Relaxed structures from a DFT study of Si on As's site at the perfect screw dislocation in GaAs (F-43m)

They can include metastable forms and reference structures, such as a clean host or a free molecule. Learned potentials proposed many of the starting structures, and made any amorphous part.

The defect in the dipole's cell (As287Ga288Si, charge +1), relaxed in r2SCAN:
576
Lattice="21.2493 -19.6576 2.0034 20.655 19.6576 -2.0062 0 0 16.0337" pbc="T T T"
Ga 30.109 10.232 -0.971
As 27.777 9.465 -0.759
Ga 13.836 6.889 -0.674
As 13.842 9.341 -0.745
As 25.471 6.179 -0.568
Ga 16.154 10.177 -0.598
Ga 23.125 10.258 -0.573
As 16.152 12.632 -0.563
Ga 25.429 13.558 -0.597
As 18.511 6.123 -0.507
Ga 20.822 6.962 -0.49
As 20.811 9.419 -0.534
As 23.114 12.717 -0.512
Ga 18.46 13.474 -0.477
Ga 18.539 3.67 -0.359
As 18.438 15.929 -0.328
Ga 20.736 16.782 -0.3
Ga 40.726 0.399 0.022
As 20.662 19.233 -0.031
Ga 5.787 0.484 0.111
Ga 30.03 0.499 0.228
As 25.704 -3.653 0.386
Ga 14.119 -2.954 0.387
As 5.685 2.925 0.388
Ga 35.968 3.609 0.439
Ga 28.022 -2.806 0.458
As 33.679 2.725 0.62
Ga 7.999 3.7 0.623
As 11.85 -3.881 0.695
As 8.006 6.166 0.737
As 30.406 -6.94 0.836
Ga 11.81 -6.298 0.776
Ga 31.293 6.954 0.908
As 10.334 9.404 0.984
As 31.292 9.413 0.985
As 9.459 -6.969 1.119
Ga 10.326 6.944 1.066
Ga 32.716 -6.142 1.204
As 28.945 6.254 1.217
Ga 12.666 10.173 1.214
As 32.701 -3.672 1.284
As 12.723 2.786 1.333
Ga 28.965 3.829 1.295
Ga 26.618 10.278 1.289
As 15.016 6.09 1.375
Ga 24.307 6.994 1.445
As 17.323 9.377 1.423
As 24.298 9.452 1.415
As 26.615 12.742 1.359
Ga 14.979 13.451 1.427
Ga 7.039 -2.766 1.525
Ga 15.027 3.632 1.523
As 21.993 6.154 1.521
Ga 17.33 6.92 1.475
Ga 19.636 10.215 1.471
As 19.624 12.671 1.521
Ga 21.933 13.513 1.516
As 4.738 -3.638 1.581
Ga 35.023 -2.918 1.582
As 26.672 2.905 1.579
As 10.709 -0.566 1.663
As 19.712 2.851 1.681
Ga 22.016 3.697 1.667
As 21.899 15.967 1.677
As 34.884 -0.469 1.88
Ga 12.941 0.37 1.921
Ga 26.606 0.435 1.914
As 17.502 -0.451 2.027
As 24.337 -0.395 1.988
Ga 2.281 0.439 2.002
Ga 19.795 0.402 1.973
Ga 37.204 0.37 1.999
As 6.956 -0.33 2.095
As 20.005 -16.808 2.297
Ga 22.305 -15.953 2.31
As 22.199 -3.689 2.29
Ga 17.569 -2.905 2.28
Ga 24.502 -2.837 2.327
As 19.923 -6.985 2.448
As 15.268 -3.75 2.408
As 37.168 2.812 2.392
Ga 4.531 3.733 2.409
As 22.283 -13.497 2.45
Ga 17.624 -12.743 2.498
Ga 24.593 -12.659 2.522
Ga 19.933 -9.443 2.499
Ga 15.279 -6.206 2.546
Ga 22.232 -6.143 2.451
As 15.313 -13.582 2.599
As 17.621 -10.283 2.551
As 24.593 -10.199 2.552
As 26.913 -6.899 2.606
As 29.272 -3.618 2.602
Ga 10.609 -2.913 2.615
Ga 26.906 -9.354 2.683
As 9.172 3.016 2.725
Ga 32.488 3.636 2.732
Ga 12.967 -9.477 2.764
As 12.969 -7.026 2.777
Ga 29.244 -6.085 2.783
Ga 30.035 0.599 2.833
As 32.479 6.103 2.842
Ga 30.114 10.248 3.04
Ga 9.072 0.611 3.068
As 11.52 6.111 3.138
As 33.921 -7.036 3.201
Ga 8.289 -6.1 3.187
As 30.139 3.001 3.248
Ga 11.52 3.643 3.233
Ga 31.579 -2.907 3.347
Ga 13.838 6.917 3.338
Ga 27.788 7.01 3.274
As 13.831 9.376 3.269
As 27.784 9.466 3.267
As 8.312 -3.628 3.361
As 25.471 6.187 3.444
Ga 16.15 10.189 3.41
Ga 23.122 10.25 3.436
As 16.143 12.645 3.445
Ga 25.426 13.548 3.403
As 18.504 6.111 3.501
Ga 20.816 6.954 3.516
As 20.808 9.411 3.473
As 23.113 12.708 3.493
Ga 18.453 13.482 3.533
As 36.22 -3.753 3.564
Ga 3.542 -2.833 3.644
As 16.216 2.81 3.586
Ga 25.496 3.729 3.566
Ga 38.518 -2.906 3.692
As 23.19 2.888 3.689
Ga 18.527 3.655 3.651
As 18.425 15.938 3.683
Ga 20.725 16.789 3.713
As 38.453 -0.453 3.943
As 27.926 -0.325 3.881
As 3.385 -0.393 3.99
As 20.958 -0.422 4.002
Ga 16.261 0.371 3.972
Ga 23.236 0.437 3.976
Ga 33.898 0.356 4.039
Ga 40.743 0.4 3.998
As 20.635 19.24 3.993
As 13.933 -0.48 4.072
Ga 5.651 0.442 4.075
As 23.479 -16.769 4.291
Ga 18.82 -16.001 4.331
As 18.738 -3.724 4.298
Ga 21.038 -2.873 4.268
As 31.655 -0.561 4.293
Ga 18.761 -6.18 4.447
As 25.698 -3.633 4.391
Ga 14.075 -2.926 4.394
Ga 28.002 -2.761 4.445
As 5.707 2.91 4.398
As 18.801 -13.543 4.481
As 25.76 -13.47 4.533
Ga 21.111 -12.697 4.463
As 21.106 -10.238 4.505
Ga 23.42 -9.397 4.54
As 16.453 -7.019 4.535
As 23.413 -6.937 4.479
Ga 35.979 3.627 4.458
Ga 14.146 -12.763 4.647
Ga 16.457 -9.476 4.572
Ga 25.729 -6.094 4.568
As 33.678 2.776 4.644
Ga 28.073 -12.648 4.703
As 14.147 -10.309 4.719
As 28.076 -10.196 4.708
As 11.742 -3.661 4.682
Ga 7.993 3.837 4.683
As 30.412 -6.962 4.85
Ga 11.758 -6.147 4.777
As 7.985 6.259 4.76
Ga 30.401 -9.415 4.938
Ga 31.287 6.938 4.908
As 10.337 9.417 4.995
As 31.289 9.4 4.988
As 9.45 -6.945 5.137
Ga 10.33 6.96 5.073
Ga 32.765 -6.292 5.2
As 28.965 6.159 5.236
As 32.805 -3.878 5.278
Ga 28.973 3.69 5.342
Ga 12.664 10.187 5.254
Ga 26.606 10.289 5.295
As 12.717 2.736 5.371
As 15.011 6.071 5.379
As 17.323 9.373 5.426
As 24.293 9.448 5.425
As 26.599 12.742 5.371
Ga 14.979 13.446 5.45
Ga 7.059 -2.81 5.499
Ga 15.024 3.607 5.54
As 21.988 6.156 5.529
Ga 17.326 6.914 5.482
Ga 24.3 6.99 5.456
Ga 19.637 10.214 5.477
As 19.629 12.672 5.524
Ga 21.941 13.517 5.521
As 4.745 -3.655 5.58
Ga 35.075 -2.957 5.587
As 26.652 2.921 5.586
Ga 9.037 0.559 5.675
As 19.711 2.851 5.687
Ga 22.015 3.701 5.671
As 21.912 15.974 5.676
As 35.135 -0.507 5.928
Ga 26.752 0.477 5.864
As 17.496 -0.46 5.975
As 6.83 -0.388 6.025
As 24.442 -0.377 5.988
Ga 2.274 0.439 6.048
Ga 19.777 0.4 5.952
Ga 37.375 0.371 6.013
Ga 12.845 0.329 6.137
As 20.006 -16.809 6.3
Ga 22.306 -15.96 6.313
As 22.213 -3.678 6.306
Ga 17.559 -2.909 6.275
Ga 24.518 -2.822 6.345
As 15.26 -3.759 6.389
As 37.194 2.807 6.394
Ga 4.527 3.732 6.392
As 22.286 -13.503 6.457
Ga 17.628 -12.736 6.509
Ga 24.596 -12.66 6.531
Ga 19.937 -9.438 6.51
As 19.929 -6.979 6.461
Ga 15.275 -6.215 6.541
Ga 22.241 -6.136 6.463
As 15.317 -13.571 6.618
As 17.624 -10.277 6.564
As 24.59 -10.204 6.559
As 26.902 -6.922 6.609
As 29.228 -3.645 6.586
Ga 12.961 -9.483 6.738
Ga 26.907 -9.38 6.685
As 12.958 -7.027 6.725
As 9.166 2.872 6.657
Ga 29.223 -6.102 6.782
Ga 10.607 -3.014 6.828
Ga 32.439 3.635 6.781
As 31.646 -0.586 6.898
As 32.462 6.102 6.854
Ga 30.109 10.232 7.046
As 10.692 -0.588 7.085
As 11.505 6.104 7.14
Ga 8.268 -6.107 7.209
Ga 31.57 -3.009 7.167
Ga 11.475 3.642 7.208
Ga 27.78 7.017 7.247
As 33.911 -7.02 7.27
As 30.128 2.864 7.332
Ga 13.836 6.888 7.342
As 13.842 9.341 7.27
As 27.777 9.465 7.259
As 8.269 -3.649 7.402
As 25.471 6.179 7.45
Ga 16.155 10.176 7.418
Ga 23.125 10.259 7.444
Ga 25.429 13.558 7.42
As 18.51 6.123 7.511
Ga 20.821 6.962 7.527
As 20.811 9.419 7.483
As 16.153 12.631 7.453
As 23.114 12.717 7.505
Ga 18.461 13.473 7.539
As 36.214 -3.76 7.604
Ga 3.56 -2.825 7.645
As 16.24 2.816 7.603
Ga 25.492 3.722 7.6
Ga 38.511 -2.91 7.716
As 23.182 2.888 7.694
Ga 18.539 3.67 7.659
As 18.44 15.928 7.688
Ga 20.738 16.782 7.715
Ga 33.801 0.317 7.857
Ga 23.233 0.436 7.947
As 38.448 -0.462 8.018
As 3.486 -0.38 8.001
As 20.936 -0.417 7.994
As 27.794 -0.386 7.965
Ga 16.424 0.38 7.976
Ga 40.727 0.399 8.039
As 20.665 19.232 7.983
As 14.183 -0.503 8.06
Ga 5.788 0.485 8.127
As 23.472 -16.766 8.303
Ga 18.833 -15.992 8.34
As 18.723 -3.718 8.303
Ga 21.025 -2.869 8.271
Ga 30.007 0.552 8.335
As 25.704 -3.651 8.404
Ga 14.118 -2.954 8.404
As 5.686 2.925 8.405
As 18.809 -13.538 8.488
As 25.763 -13.468 8.544
Ga 21.116 -12.697 8.469
As 21.109 -10.24 8.513
Ga 23.421 -9.4 8.55
As 16.44 -7.014 8.544
As 23.413 -6.943 8.489
Ga 18.751 -6.176 8.455
Ga 28.022 -2.807 8.495
Ga 35.976 3.601 8.453
Ga 16.446 -9.474 8.581
Ga 25.728 -6.106 8.577
As 33.672 2.728 8.625
Ga 8 3.7 8.64
Ga 14.132 -12.751 8.659
Ga 28.069 -12.626 8.747
As 14.126 -10.286 8.727
As 28.076 -10.176 8.734
As 11.85 -3.881 8.713
Ga 11.81 -6.297 8.794
As 8.006 6.167 8.754
As 30.404 -6.939 8.855
Ga 31.293 6.95 8.925
Ga 30.408 -9.403 8.951
As 10.334 9.405 9.001
As 31.293 9.411 9.001
As 9.459 -6.969 9.137
Ga 10.326 6.944 9.083
Ga 32.713 -6.136 9.22
As 28.945 6.251 9.231
Ga 12.665 10.175 9.227
As 32.691 -3.655 9.32
As 12.723 2.786 9.35
Ga 28.964 3.828 9.308
Ga 26.618 10.279 9.305
As 15.015 6.09 9.391
As 17.323 9.377 9.44
As 24.297 9.453 9.432
As 26.615 12.742 9.376
Ga 14.98 13.449 9.443
Ga 7.039 -2.766 9.542
Ga 15.027 3.632 9.54
As 21.993 6.155 9.538
Ga 17.329 6.921 9.492
Ga 24.306 6.995 9.462
Ga 19.635 10.215 9.488
As 19.624 12.671 9.538
Ga 21.933 13.513 9.533
As 4.738 -3.638 9.598
Ga 35.028 -2.927 9.599
As 26.672 2.904 9.595
As 10.708 -0.566 9.68
As 19.713 2.851 9.698
Ga 22.017 3.698 9.684
As 21.898 15.967 9.694
As 34.886 -0.484 9.926
Ga 12.941 0.37 9.939
Ga 26.621 0.433 9.923
As 17.502 -0.451 10.044
As 24.348 -0.394 10.001
Ga 2.283 0.439 10.017
Ga 19.795 0.402 9.991
Ga 37.209 0.367 10.021
As 6.955 -0.33 10.112
As 20.005 -16.808 10.314
Ga 22.306 -15.953 10.327
As 22.199 -3.688 10.307
Ga 17.569 -2.905 10.297
Ga 24.503 -2.837 10.346
As 15.268 -3.75 10.425
As 37.165 2.809 10.412
Ga 4.531 3.733 10.426
As 22.283 -13.497 10.467
Ga 17.623 -12.747 10.515
Ga 24.594 -12.658 10.539
Ga 19.932 -9.445 10.516
As 19.922 -6.986 10.465
Ga 22.232 -6.144 10.468
As 15.309 -13.589 10.615
As 17.619 -10.286 10.567
As 24.594 -10.199 10.569
As 26.915 -6.897 10.625
Ga 15.278 -6.206 10.562
As 29.276 -3.613 10.629
Ga 10.608 -2.913 10.633
Ga 26.906 -9.353 10.701
As 9.172 3.016 10.742
Ga 12.967 -9.479 10.781
As 12.968 -7.027 10.794
Ga 29.246 -6.081 10.804
Ga 32.485 3.629 10.77
Ga 30.066 0.594 10.929
As 32.48 6.098 10.858
Ga 9.072 0.611 11.085
Ga 30.114 10.247 11.057
As 33.92 -7.035 11.214
Ga 8.288 -6.1 11.204
As 11.52 6.111 11.155
As 30.135 3.006 11.268
Ga 11.519 3.643 11.25
Ga 27.787 7.01 11.289
As 13.83 9.378 11.283
As 27.784 9.466 11.283
As 8.311 -3.628 11.378
Ga 31.578 -2.88 11.4
Ga 13.838 6.918 11.354
Ga 16.15 10.19 11.427
Ga 25.426 13.549 11.42
As 18.503 6.112 11.518
As 25.471 6.186 11.46
Ga 20.816 6.955 11.533
As 20.808 9.412 11.49
Ga 23.122 10.251 11.453
As 16.142 12.645 11.463
As 23.112 12.708 11.511
Ga 18.452 13.483 11.549
As 36.221 -3.757 11.582
As 16.216 2.811 11.603
Ga 25.498 3.729 11.583
Ga 38.518 -2.907 11.708
Ga 3.542 -2.833 11.661
As 23.191 2.888 11.705
Ga 18.527 3.655 11.668
As 18.423 15.938 11.701
Ga 20.723 16.789 11.73
As 27.926 -0.334 11.898
As 38.461 -0.456 11.96
As 3.385 -0.393 12.007
As 20.962 -0.422 12.017
Ga 16.26 0.371 11.989
Ga 23.242 0.437 11.989
Ga 40.747 0.4 12.013
As 20.635 19.239 12.01
As 13.933 -0.48 12.089
Ga 33.883 0.34 12.086
Ga 5.651 0.441 12.092
As 23.479 -16.77 12.308
Ga 18.819 -16.003 12.349
As 18.738 -3.725 12.314
Ga 21.038 -2.873 12.284
As 25.698 -3.634 12.408
Ga 14.075 -2.926 12.411
As 31.648 -0.562 12.402
As 5.706 2.91 12.415
As 18.8 -13.544 12.499
As 25.76 -13.47 12.549
Ga 21.11 -12.699 12.48
As 21.105 -10.24 12.522
As 23.412 -6.938 12.495
Ga 18.761 -6.181 12.464
Ga 28.006 -2.773 12.481
Ga 35.975 3.623 12.482
Ga 16.456 -9.478 12.588
Ga 23.418 -9.398 12.557
As 16.453 -7.021 12.552
Ga 25.727 -6.094 12.586
Ga 14.146 -12.766 12.665
Ga 28.072 -12.649 12.72
As 14.146 -10.312 12.735
As 28.075 -10.197 12.726
As 11.742 -3.662 12.698
As 33.677 2.768 12.675
Ga 7.993 3.837 12.7
Ga 11.759 -6.148 12.794
As 7.985 6.259 12.777
As 30.412 -6.962 12.868
Ga 31.289 6.936 12.927
Ga 30.4 -9.415 12.955
As 10.337 9.417 13.011
As 31.289 9.399 13.004
Ga 10.33 6.96 13.09
As 9.45 -6.945 13.153
Ga 32.766 -6.293 13.215
As 32.806 -3.889 13.305
As 28.965 6.163 13.251
Ga 12.664 10.185 13.271
Ga 26.606 10.288 13.312
As 12.717 2.736 13.388
Ga 28.973 3.696 13.372
As 15.01 6.073 13.395
As 17.322 9.374 13.443
As 24.293 9.448 13.441
As 26.599 12.741 13.388
Ga 7.059 -2.809 13.516
As 21.988 6.155 13.546
Ga 17.325 6.915 13.499
Ga 24.301 6.989 13.473
Ga 19.636 10.215 13.494
As 19.628 12.673 13.541
Ga 14.978 13.449 13.467
Ga 21.94 13.517 13.538
As 4.745 -3.654 13.598
Ga 35.071 -2.952 13.602
As 26.652 2.92 13.603
Ga 15.024 3.608 13.556
Ga 9.036 0.558 13.692
As 19.711 2.851 13.703
Ga 22.016 3.7 13.687
As 21.91 15.975 13.694
Ga 26.756 0.476 13.886
As 17.497 -0.46 13.99
As 35.141 -0.513 13.963
As 6.829 -0.387 14.042
As 24.444 -0.378 14.004
Ga 19.779 0.4 13.967
Ga 37.372 0.366 14.026
Ga 2.273 0.439 14.065
Ga 12.845 0.33 14.154
As 20.005 -16.81 14.318
Ga 22.304 -15.961 14.33
As 22.212 -3.679 14.322
Ga 17.559 -2.909 14.291
As 15.26 -3.759 14.405
Ga 24.517 -2.824 14.362
As 37.191 2.804 14.416
Ga 4.527 3.732 14.408
As 22.285 -13.504 14.474
Ga 17.627 -12.738 14.527
Ga 24.594 -12.662 14.548
Ga 19.936 -9.439 14.528
As 19.928 -6.979 14.478
Ga 22.24 -6.137 14.479
As 15.316 -13.573 14.637
As 17.624 -10.278 14.581
As 24.588 -10.207 14.576
As 26.9 -6.926 14.625
Ga 15.275 -6.215 14.557
As 29.244 -3.65 14.598
Ga 26.904 -9.383 14.702
As 12.959 -7.027 14.741
As 9.166 2.872 14.674
Ga 12.962 -9.483 14.755
Ga 29.218 -6.099 14.798
Ga 10.607 -3.014 14.844
Ga 32.434 3.633 14.819
Si 31.642 -0.588 14.906
As 32.462 6.102 14.874
As 10.691 -0.588 15.102
Ga 8.268 -6.107 15.225
Ga 31.587 -2.938 15.177
Ga 11.474 3.642 15.225
As 11.505 6.104 15.157
As 33.913 -7.024 15.286
Ga 27.78 7.016 15.265
As 8.269 -3.649 15.418
As 30.121 2.864 15.356
As 36.212 -3.759 15.622
As 16.24 2.816 15.619
Ga 25.492 3.721 15.618
Ga 38.507 -2.91 15.733
Ga 3.558 -2.825 15.662
As 23.182 2.887 15.71
Ga 33.704 0.29 15.864
As 38.449 -0.462 16.033
As 3.484 -0.381 16.02
As 20.935 -0.418 16.009
As 27.779 -0.381 15.996
Ga 16.424 0.38 15.992
Ga 23.233 0.435 15.962
As 14.184 -0.503 16.076
As 23.471 -16.767 16.32
As 18.723 -3.718 16.319
Ga 21.025 -2.869 16.288
Ga 18.828 -15.994 16.358
As 18.808 -13.539 16.506
Ga 21.115 -12.697 16.486
As 21.108 -10.24 16.53
As 23.412 -6.945 16.506
Ga 18.751 -6.176 16.471
As 25.762 -13.469 16.561
Ga 16.446 -9.473 16.598
Ga 23.419 -9.401 16.566
As 16.44 -7.013 16.561
Ga 25.726 -6.108 16.591
Ga 14.131 -12.75 16.678
As 14.126 -10.284 16.744
Ga 28.069 -12.627 16.764
As 28.076 -10.178 16.75
Ga 30.408 -9.402 16.967
